Computed values

[DFT (LDA)] trigonal LaPtSn (space group No. 157), neutral platinum vacancy (VPt) (next to 3 La and 6 Sn), 27-atom cell: near-Fermi-level density of states (DOS, window half-width ≈ 0.4 eV) = 0.474 states/eV per atom